Computed values

## NiSi2 (Fm-3m), -1% uniaxial strain along [001]
DFT (PBEsol) results
density: 4.886 g/cm³
mean distance to the nearest neighbour: 2.332 Å
shortest distance from Si to its first shell of neighbours: 2.332 Å
longest distance from Si to its first shell of neighbours: 2.332 Å
mean transverse strain: 0.416 %
measured: unstrained NiSi2 (cubic, Fm-3m): density 4.8 g/cm³ (calculated from X-ray lattice constants)